Compound, Symmetry, Case, lab value, Functional, Remark, Result
CaLaPb₆, Fm-3m, -, -, DFT (LDA), -, bulk modulus 55 GPa
Ti₂Tl, I4/mmm, -, -, DFT-r2SCAN, without LO-TO splitting, highest zone-center phonon 272 cm-1
H₄Li₂Mg, I4/mmm, -, -, WC, -, volume 10.5 Å³/atom
AlCrCu₂O₄, C2/m, -, -, DFT-PBEsol, -, shear modulus (Hill average) 68.53 GPa; Young's modulus (Hill average) 181.8 GPa; highest zone-centre vibration of the computed cell 771.0 cm⁻¹; largest spin moment on one atom 2.373 μB; Poisson's ratio (Hill average) 0.326; longitudinal speed of sound in a polycrystal 6.948 km/s
Hf₃Se₄Te₂, P3m1, -, -, r²SCAN+D3(BJ), without LO-TO splitting, highest zone-center phonon 221 cm-1
CdK₂O₂, I4/mmm, -, -, DFT-PBEsol, -, electron effective mass 0.69 m_e
CCo₃Sc, Pm-3m, -, -, DFT (LDA), -, density of states within about 0.2 eV of the Fermi level 0.419 states/eV per atom
Be2PN3, Cmc21, -0.75% uniaxial strain along [001], -, DFT-r2SCAN, -, "energy relative to the unstrained cell 0.790 meV/atom; uniaxial stress, positive in tension -4.336 GPa"
BaCd₂O₃, Immm, -, -, MACE-MPA-0 (machine-learned potential), -, volume 16.8 Å³/atom
BiSbSeTe₂, R-3m, -, -, DFT (LDA), doubtful: it includes the strain energy of another functional's geometry, formation energy -0.22 eV/atom
As₂NbZr, P-6m2, -, -, DFT-PBEsol, -, lowest optical phonon at the zone centre (negative if imaginary) 96.68 cm⁻¹
AlGaMg₃Se₆, R3m, -, -, PET-OMAD-S+D3(BJ) (machine-learned potential), -, lowest optical phonon at the zone centre (negative if imaginary) 15.84 cm⁻¹
As₈MgSi₄Zn₃, P1, -, -, mTASK, -, hole mass (harmonic mean over directions) 0.305 m_e
CrSb2, I4/mcm, -, "CrSb2 (loellingite, Pnnm): density 7.24 g/cm³", DFT-r2SCAN, -, lattice constant a 6.651 Å; lattice constant c 5.972 Å; density 7.431 g/cm³; mean distance to the nearest neighbour 2.919 Å; mean distance from Cr to its 10 nearest neighbours 2.932 Å
As₃BaMg₂SbSr₃, Cm, -, -, DFT-PBEsol, -, volume 30.3 Å³/atom
Sc2InAlN4, P2/m, -, -, DFT-r2SCAN, doubtful: two programs disagree under PBEsol, hole mass (harmonic mean over directions) 0.486 m_e